Simulation summary

## tetragonal elemental rubidium (Rb) (I4/mmm)
MS2 results
remark: doubtful: it includes the strain energy of another functional's geometry
energy relative to bcc: 0.010 meV per atom